We ran HSE06 on orthorhombic InMo3Cr2V6 in Immm and found that its volume is 13.8 Å³/atom.